a-SiO2 with a surface OH coverage of 4.1 per nm², tricarbonyl(trimethylenemethane)ruthenium adsorbed on a full inhibitor layer of butyl(dimethylamino)dimethylsilane (bound by SiMe2(nBu)(NMe2) + H* → SiC6H15* + C2H7N; 2.1 per nm²), 1.45 nm² cell / transition-state theory on optB88-vdW//r2SCAN+rVV10 (remark: not checked against measurements; one patch of a glass that a learned potential made; the slab has a lower form; with estimated vibrations) / log10 of the rate constant for non-dissociative desorption in s⁻¹ at 150 °C 11.9 / log10 of the rate constant for non-dissociative desorption in s⁻¹ at 250 °C 13.0
monoclinic ZrO2(-111), hydroxylated (4.5 bridging OH per nm²), H2 adsorbed on a full inhibitor layer of aniline (bound by aniline + OH* → C6H6N* + H2O; 2.3 per nm²), 1.33 nm² cell / transition-state theory on r2SCAN+rVV10 (remark: this method missed its lab check on layers' densities and losses) / log10 of the rate constant for non-dissociative desorption in s⁻¹ at 350 °C 13.1 / log10 of the rate constant for non-dissociative desorption in s⁻¹ at 450 °C 13.0
clean W(110) surface, (cyclopentadienyl)tris(dimethylamido)hafnium adsorbed on a full inhibitor layer of butylamine (bound by BuNH2 → C4H10N* + ½ H2; 6.1 per nm²), less one molecule per cell,, 1.48 nm² cell / transition-state theory on r2SCAN+rVV10 (remark: not checked against measurements; with estimated vibrations) / log10 of the rate constant for non-dissociative desorption in s⁻¹ at 150 °C 11.6
bare Ru(0001), tetrakis(dimethylamido)hafnium adsorbed on a full inhibitor layer of butanoic acid (bound by nPrCOOH → C4H7O2* + ½ H2; 6.3 per nm²), less one molecule per cell,, 1.57 nm² cell / transition-state theory on optB88-vdW//r2SCAN+rVV10 (remark: not checked against measurements; with estimated vibrations) / log10 of the rate constant for non-dissociative desorption in s⁻¹ at 150 °C 11.3 / log10 of the rate constant for non-dissociative desorption in s⁻¹ at 250 °C 12.8